Q: What does Buckingham (force field) give for rutile TiO2 ((001) biaxial strain, ε∥ = +2.25%, ε⊥ = 0)?
A: The frequency of the lowest Γ-point optical mode (negative values denote imaginary frequencies) is 179.1 cm^-1.